DFT results

[optB88-vdW on rev-vdW-DF2 geometries] clean Cu(100) single-crystal surface, ordered monolayer of the alcohol C4H10O (R-OH → RO* + ½ H2, R = butyl), 3.94 molecules per nm², 1 per cell (remark: not checked against measurements; noisy by about 0.05 eV): work function Φ of the uncoated substrate = 4.82 eV
[DD-PBE0 on HSE06 geometries] ordered Hf0.5Zr0.5O2 [Pc, monoclinic], oxygen monovacancy neighboring hafnium-site tantalum, polar orthorhombic phase, Hf and Zr in alternate (001) planes, charge 0, spin 1/2, on the O site with 2 Hf and 2 Zr at a mean 2.19 Å, about C1 symmetry, nucleus: Zr with 6 O at 2.07 to 2.21 Å, 3.32 Å from the atom with the most spin (remark: hardly checked against measurements for such a metal; the isotropic part is numerically unsure by about 3 MHz; the isotropic part lacks core polarization): isotropic component of the ⁹¹Zr hyperfine tensor = 11.4 MHz
[PBEsol ΔSCF on r2SCAN+rVV10 geometries] uncovered (110) face of molybdenum, O atom (bonded to C, and to 2 Mo of the surface; one of 2 alike) of intact adsorbed dicobalt hexacarbonyl tert-butylacetylene, coverage 0.65 per nm² (remark: not checked against measurements; partly dissociated, with a bond stretched by over 18%): ΔE_B(O 1s) + Φ(adsorbate-free surface), relative to gaseous Co2(CO)6(HC≡CtBu), O bonded to C = -3.32 eV
[harmonic transition-state theory on RPBE//rev-vdW-DF2] decomposition of adsorbed Rh(CH2CHCH2)(CO)2 to adsorbed Rh(CH2CHCH2)(CO) and CO over the rhodium (211) surface with 7.5 preadsorbed CO per square nanometer, 1.07 nm² cell (remark: the layer rearranges into a higher form than its reference, and a lower one may exist; may be too fast, as any rise to the separated fragments isn't counted; the reactant is unbound in this method, so this means little): log10(k_f/s⁻¹) at 200 °C = 5.2, log10(k_f/s⁻¹) at 300 °C = 6.6, log10(k_f/s⁻¹) at 400 °C = 7.5
[HSE06 on r2SCAN geometries] amorphous In-Ga-Zn oxide (In:Ga:Zn = 1:1:2), O atom (bonded to 1 In, 1 Ga and 2 Zn; 2.91 Å from the defect) at an O vacancy holding one H (charge +1; as H on metal; the missing O was bonded to 2 Ga and 1 Zn; nearest metals Ga at 1.7 Å, Zn at 2.1 Å, Ga at 2.4 Å, Zn at 3.5 Å and Zn at 3.6 Å) (remark: such values missed their lab check; a learned potential made the glass): NQCC C_Q for ¹⁷O = 3.47 MHz
[PBEsol on HSE06 geometries] alpha-quartz SiO2 [P3_221, trigonal], silicon-site gallium neighboring silicon-site aluminum, charge -1, spin 1/2, about C1 symmetry, nucleus: Si with 4 O at 1.58 to 1.63 Å, 3.67 Å from the atom with the most spin: Voronoi atomic spin population ρ = 0.000 electrons
[r2SCAN+rVV10] CaMgSi2O6 glass, reaction Si-O + HF → Si-F + H-O of one molecule with one Si-O bond, at one 1.62 Å bond picked for a low transition state, with the attacked Si bonded to 4 O, and the leaving O to 1 Si and 2 Mg at angles of 110° and 120° to the bond (remark: this method missed its lab check on reaction energies; a learned potential made the glass; other bonds change too; the search is unsure in glasses with a metal; the attacked bond doesn't fully break): Δ_rG at 25 °C and gas partial pressures of 1 bar each = -0.26 eV, Δ_rG at 400 °C and gas partial pressures of 1 bar each = 0.32 eV, Δ_rG at 900 °C and gas partial pressures of 1 bar each = 1.08 eV
[HSE06] ordered GeSe0.25S0.75 [P-1, triclinic], germanium-site niobium, an ordered alloy, on the 2i site with 3 S neighbours at a mean 2.44 Å (remark: a charge may not be stable): upper limit of the stable charge-state range = 2 e, q_min (lowest stable charge state) = -2 e
[HSE06+D3(BJ)//r2SCAN+rVV10] single Al adatom on clean MgO(100) (remark: the same calculation in r2SCAN+rVV10 missed its lab check on metal adatoms): adsorption energy relative to the free atom (negative = bound) = -1.515 eV
[LAK with a full core hole on r2SCAN geometries] a-In-Zn-O (cation ratio In:Zn = 2:1), O atom (neighbours Zn at 1.90 Å (which has 4 O), In at 2.05 Å (5 O), In at 2.13 Å (5 O), Zn at 2.46 Å (5 O)), defect-free, quenched sample 8, 1 eV broadening, energy scale calibrated to ZnO's measured peak (remark: such values missed their lab check; a learned potential made the glass): O K-edge absorption onset at a cross section of 0.25 Mb = 531.45 eV, O K-edge XAS centroid (528–548 eV) = 538.39 eV, X-ray absorption peak energy E_p (O K edge, 1st of 3 peaks) = 532.9 eV, O K-edge photoabsorption peak location (no. 2 of 3) = 534.5 eV, oxygen K-edge NEXAFS peak position (3rd peak out of 3) = 542.6 eV
[r2SCAN+rVV10 on rev-vdW-DF2 geometries] clean NiAl(110) surface, ordered monolayer of the thiol C12H23F3S (R-SH → RS* + ½ H2, R = 12,12,12-trifluorododecyl), 3.46 molecules per nm², 2 per cell (remark: this kind of calculation missed its lab check; such changes were mostly too negative): work function change upon coating = 0.25 eV
[RPBE on r2SCAN geometries] Mo3Si [Pm-3n], Ca on Mo's site (remark: not checked against measurements): dissolution energy of Ca with elemental bulk Ca and Mo as reference states = 2.93 eV
[r2SCAN] 4H-SiC, silicon-site magnesium neighboring carbon-site fluorine, 4H polytype, charge -1, on the C site with 4 Si at 1.89 Å and the Si site with 4 C at 1.89 to 1.90 Å, atom: F with 1 Si at 1.64 Å and 1 Mg at 1.90 Å, part of the defect: ground-state partial charge on fluorine from Bader analysis = -0.95 e
[r2SCAN+rVV10] a free-standing (101) film of 6 cation layers cut from rutile (P42/mnm) GeO2, 2×1 cell, with 2 × (O added as a peroxide) on each face per 46 Å² cell (remark: not checked against measurements; rough): energy of an S = 1 state with respect to the S = 0 state = 2.6 eV
[r2SCAN-D4/SMD//B3LYP-D4 with no outer waters] aqueous equilibrium [Pd(SO4)(H2O)3] + SO4²⁻ ⇌ [Pd(SO4)2(H2O)2]²⁻ + H2O, ligand, in any protonation state: sulfate (remark: the same calculation in ωB97M-V/SMD missed its lab check; the method's mean absolute error on like measurements is 10.1 log units): log K for binding at 25 °C = 11.6
[rev-vdW-DF2] C2H5 adsorbed on Al-terminated Al3Ta(110) precovered with 4.3 C2H5 per nm², 1.4 nm² cell: Bader charge on the adsorbate (net) = -0.68 e, change in work function due to adsorption = -0.01 eV, maximum harmonic vibrational wavenumber of the adsorbate = 3012 cm⁻¹